DFT results

- BP (boron phosphide) in F-43m, pure shear stress on the (111) plane in the [1-10] direction: RPBE true shear stress τ at γ = 1.4% 2.03 GPa, true shear stress τ at γ = 3.5% 5.05 GPa, true shear stress τ at γ = 7% 9.95 GPa, true shear stress τ at γ = 10.5% 14.6 GPa, true shear stress τ at γ = 14% 18.5 GPa, true shear stress τ at γ = 17.5% 21.5 GPa
- a-SrTiO3, reaction Ti-O + H2 → Ti-H + H-O of one molecule with one Ti-O bond, at one 1.8 Å bond picked as typical, with the attacked Ti bonded to 4 O, and the leaving O to 1 Ti and 4 Sr at angles of 83°, 86°, 106° and 120° to the bond: transition-state theory on r2SCAN+rVV10 (remark: not checked against measurements; a learned potential made the glass; other bonds change too; the search is unsure in glasses with a metal; reducing the cations instead may be far more favourable; the attacked bond doesn't fully break; no tunnelling or back reaction) log10 of the first-order rate constant in s⁻¹ at 400 °C for a molecule adjacent to the bond -2.0, log10 of the reaction rate per bond in s⁻¹ at 400 °C, in equilibrium with the gas at 1 bar -6.9, log10 of the first-order rate constant in s⁻¹ at 900 °C for a molecule adjacent to the bond 3.9, log10 of the reaction rate per bond in s⁻¹ at 900 °C, in equilibrium with the gas at 1 bar -1.2
- amorphous In-Ga-Zn oxide (In:Ga:Zn = 1:3:6), In atom (with a share of the trapped electrons; neighbours O at 2.14, 2.16 and 2.26 Å; nearest metal Zn at 2.56 Å; 3.63 Å from the defect) at interstitial H (charge -1; as a hydroxyl; nearest metals Zn at 2.3 Å, Zn at 2.4 Å, Ga at 2.6 Å, Zn at 2.6 Å and In at 3.0 Å): HSE06 ΔSCF on r2SCAN geometries (remark: not checked against measurements; a learned potential made the glass; metals trap two of the electrons, and in HSE06 such forms are almost never as stable as charge +1; includes a lasting rearrangement of the glass; without the cell's charged background, about 0.2 eV higher per unit of positive charge) ΔE_B(In 3d) with respect to the pristine-film In average -0.16 eV
- amorphous Al2O3 surface with an OH density of 7.2 nm⁻², etch step *Al + *OH + HI(g) → *Al-I + H2O(g) (HI turning OH into H2O), 1.11 nm² surface cell: r2SCAN+rVV10 (remark: one patch of a glass that a learned potential made; other bonds change too; the surface is metastable, as it has a lower form) ΔZPE of reaction (separated reactants → separated products) 0.08 eV
- I-substituted H:Si(100)-(2×1) (5.1 I/nm² replacing H, originally one H per dimer atom), recoil ejection of SiI from the surface, whole SiI group kicked along the outward surface normal, 3 Si–Si bonds to the surface, group's Si atom 2.35 Å below the topmost atom, 1.18 nm² cell, 0 K: HSE06 on r2SCAN geometries (remark: the same calculation in r2SCAN missed its lab check on differences between elements' cohesive energies) unrelaxed removal energy of neutral SiI (all atoms fixed) 6.14 eV
- the aqueous cleavage of the Si-O bond of Si(OH)F2-OSi(OH)3 (a cluster model of SiO2) by HF with HCl, 3 further explicit waters, etchant at 1 mol/L, its parts already together, associative path: PBE0-D3(BJ)/SMD//B3LYP-D4 (remark: this method missed its lab check) ΔG of the product complex vs. separated reactants (25 °C) 14.0 kJ mol⁻¹
- non-crystalline In–Ga–Zn oxide with [In]:[Ga]:[Zn] = 1:1:2, O atom (bonded to 1 In, 1 Ga and 1 Zn at 1.83 to 2.18 Å), quenched, defect-free, sample ID 8: r2SCAN with semicore states (remark: such values missed their lab check; a learned potential made the glass) NQCC C_Q for ¹⁷O 3.29 MHz
- polar Pca2₁ Hf0.75Zr0.25O2 containing La on 12.5% of cation sites together with compensating O-site vacancies on 3.12% of O sites, stress-free cell, one SQS of composition Hf21Zr7La4O62, uniform +P to -P reversal, polar ↔ spacer layers: r2SCAN+rVV10 (remark: this method missed its lab check; real films switch at far lower fields) ideal coercive field from the steepest point of the switching energy profile, forward 17.3 MV/cm, E_c (intrinsic, max. path slope, backward) 4.5 MV/cm
- Si–N bond cleavage in the silicon nitride cluster model Si(OH)2F-NHSiH3 by two HF molecules in aqueous solution, microsolvated by 3 additional H2O, c(preassociated etchant) = 1 mol/L, associative path: PBE0-D3(BJ)/SMD//B3LYP-D4 (remark: this method missed its lab check; the change with temperature is unreliable; ωB97M-V's Si-N barriers are far below those from measured etch rates) decadic logarithm of the Eyring–Polanyi rate per bond in s⁻¹ at 80 °C with the pre-formed etchant complex at 1 mol dm⁻³ 4.4
- bond scission in SiH3CH3* giving CH3* and SiH3* on the Si-terminated (10-12) facet of NbSi2 bearing 13.7 Si adatoms per nm², surface cell area 1.53 nm²: harmonic transition-state theory on r2SCAN+rVV10//rev-vdW-DF2 (remark: the same calculation in rev-vdW-DF2 missed its lab check on clean surfaces' barriers; the surface itself rearranges; the layer rearranges into a higher form than its reference, and a lower one may exist; the layer has a lower arrangement that the search missed) log₁₀(k_−1/s⁻¹), reverse step, per site with θ = 1 for each reacting adsorbate, T = 300 °C -11.7
- (CH3)2NNH2* → CH3N(CH2)NH2* + H* on Ir(111) precovered with 1.9 hfac nm⁻², 1.61 nm² cell, hfac: hexafluoroacetylacetonate: r2SCAN+rVV10//rev-vdW-DF2 (remark: the same calculation in rev-vdW-DF2 missed its lab check on clean surfaces' barriers; the clean surface's cell may differ in width) transition-state energy relative to that on the clean surface, both referenced to the gas phase -0.43 eV
- rearranged bare monoclinic ZrO2(001) after adsorption of 0.9 HF/nm², reaction HF(g) → HF(surface, split or whole), 1.07 nm² surface cell: RPA@PBEsol//r2SCAN+rVV10 (remark: not checked against measurements) mean energy of reaction for building up this coverage from zero -2.45 eV
- one adsorbed Zn atom on the bare (110) surface of InAs: r2SCAN+rVV10 (remark: this method missed its lab check on metal adatoms) adatom adsorption energy, E_ads = E(slab+atom) − E(slab) − E(atom) -0.991 eV
- non-crystalline In–Ga–Zn oxide with [In]:[Ga]:[Zn] = 1:2:1, O atom (neighbours Ga at 1.82 Å (which has 4 O), Zn at 2.03 Å (4 O), In at 2.11 Å (6 O)), pristine structure from quench run 8, 1 eV line broadening, absolute energy scale set by the measured peak of ZnO: r2SCAN with a full core hole (remark: not checked against measurements; a learned potential made the glass) O K-edge absorption intensity at the top of peak 1 of 3 (as a cross section) 0.97 Mb, cross section at the 2nd of 3 maxima in the O K-edge NEXAFS 0.96 Mb, oxygen K-edge X-ray absorption cross section at peak 3 of 3 0.41 Mb
- Ni/Si-terminated NiSi(111) precovered with 1.9 (EtCp) per nm², with Si3H8 adsorbed, surface cell area 1.54 nm²: rev-vdW-DF2 shortest Si–Ni bond length between adsorbate and surface 2.32 Å, shortest Si(adsorbate)–Si(surface) bond length 2.52 Å, shortest H–Si bond length between adsorbate and surface 1.80 Å, shortest H–Ni bond length between adsorbate and surface 1.53 Å, r_max(Si–H), adsorbate-internal bonds 1.79 Å, longest intra-adsorbate Si-Si bond length 2.37 Å
- the first transition state in the aqueous cleavage of the Si-O bond of SiF3-OAl(OH)3⁻ (a cluster model of a silicate of Al) by water, 3 further explicit waters, in pure water, associative path; at this point: Si-O forms: ωB97M-V/SMD//B3LYP-D4 WBI of the Si–O bond to the leaving group 0.89, q_IAO(central Si) 2.07 e, intrinsic atomic orbital (IAO) charge of the departing oxygen -1.06 e, Wiberg bond order of the Si–O bond being formed 0.13
- wurtzite gallium nitride in P6_3mc, aluminum dopant on a gallium site (Al(Ga)), charge 0, C3v symmetry, local vibrational mode: the highest of 2, 2-fold degenerate, in a phonon gap: RPBE at r2SCAN's lattice (remark: its lab check passed, but had no case like this) harmonic vibrational wavenumber 387 cm^-1
- α-cristobalite SiO2(101) with 4.9 Q³ silanols/nm², O atom (in C5H5MgO3; bonded to C and O; accepting an H bond from O; one of 2 alike) of the adsorbed product of the step O-Mg(C5H5)* + O3 → O-Mg(C5H5O3)* (earlier: MgCp2 binds at O-H and loses Cp as CpH), coverage = 0.61/nm2: HSE06 ΔSCF on r2SCAN+rVV10 geometries (remark: not checked against measurements; the product may have lower forms; less sure, as electrons probably drifted into a level that the hole pulls down) ΔBE(O 1s) vs. O bonded to O in O3(g) -3.30 eV
- SiI2-elimination step cyclo[C(CH3)(SiI2)CHCHCHCH]* → (MeCp)* + SiI2* on an Si-terminated ZrSi2(021) slab (cell axes ordered c < a < b): optB88-vdW//rev-vdW-DF2 (remark: not checked against measurements) energy of reaction with all species adsorbed separately -0.75 eV
- CoSi2 (cobalt disilicide) in Fm-3m, vacancy-mediated migration of potassium, substitutional on the Si site, paired with a Si vacancy, chemical potentials limited by the elemental phases or spontaneous vacancy formation, competing compounds neglected: RPBE on r2SCAN geometries (remark: the same calculation in r2SCAN missed its lab check; an upper bound; diffusion in real samples may be far faster) activation energy for diffusion including vacancy formation in the cobalt-rich limit 0.85 eV, activation energy for diffusion including vacancy formation in the silicon-rich limit 1.47 eV
- amorphous InGaZnO4, Ga atom (bonded to 4 O; 3.90 Å from the defect) at an O vacancy holding one H (charge -1; as H on metal; the missing O was bonded to 2 Ga and 1 Zn; nearest metals Ga at 1.5 Å, Ga at 1.5 Å, Zn at 2.0 Å, Zn at 3.8 Å and In at 3.8 Å): LAK on r2SCAN geometries (remark: such values missed their lab check; a learned potential made the glass; metals trap two of the electrons, and in HSE06 such forms are almost never as stable as charge +1) ⁷¹Ga quadrupole coupling constant (C_Q) -8.2 MHz
- cubic O3Y2 in Ia-3, #206, manganese atom occupying an yttrium lattice site, yttrium site having 6 oxygen neighbours, mean distance 2.28 Å, excess of spin-up over spin-down worth 4 μB at charge +2 and 3 μB at charge +1: DD-r2SCAN (remark: the same atoms are lower as another defect; the host also self-traps holes; such values missed their lab check) E_abs for hole photoemission to the valence band from q = +2 (vertical) 2.37 eV
- an O vacancy near the interface of orthorhombic Hf0.5Zr0.5O2(100) on amorphous Al2O3, 0.8 Å into the orthorhombic Hf0.5Zr0.5O2 from interface 1, total charge +1, reaction: H in the O vacancy → the vacancy + H on a nearby anion: HSE06 + transition-state theory with a kT/h prefactor (remark: one path at one site in one model; a higher saddle may be missing; the products have a lower arrangement; not checked against measurements) log10(k_reverse [s⁻¹]) at 125 °C, incl. ZPE 6.0, log10(k_reverse [s⁻¹]) at 400 °C, incl. ZPE 9.1
- Mg,Nb-codoped polar orthorhombic ZrO2 (Pca2₁) with 6.25% Mg and 12.5% Nb on the cation sites, zero external stress, random alloy modelled by one Zr26Nb4Mg2O64 SQS: r2SCAN+rVV10 average Born effective charge of Nb 6.21 e, average Born effective charge of Zr 5.40 e, average Born effective charge of Mg 2.42 e, average Born effective charge of O -2.66 e